DFT results

SnPtS3Se (#8), nanosheet, 1 monolayer by HISS+SOC (remark: doubtful) → E_vac − E_CBM 4.52 eV
(010) Pd5Au surface (#12), 4.1 Å thick layer by EAM (force field) → surface energy γ 1.72 J m-2
Zr3Cr2N5 (C2/m) by DFT-PBEsol → K_0 255 GPa
Ge2As2Te5 (#164), Zr_Te defect (next to 3 As), 1 in every 20 substituted by DFT-HSE06 → calculated HOMO-LUMO energy gap ΔE_HL 0.000 eV
Nb6WPt (I4/mmm), neutral Nb-on-Pt antisite, 32-atom cell by r2SCAN+SOC → density of states N(E) averaged over approximately E_F ± 0.4 eV 0.788 states/eV per atom
(110) MnFe2Ni surface (#99), 6.9 Å thick layer by DFT-PBEsol (remark: doubtful) → net magnetization 1.25 Bohr magnetons per atom
Y2CuSe (#11), neutral V_Se defect, 32-atom simulation cell, with respect to the elemental phases by DFT-r2SCAN → ΔE_f 4.60 eV
Cd5Zn2S6Se (R3m), neutral Se interstitial, 42-atom cell, from the pure elements by DFT-HSE06 → ΔE_f 2.04 eV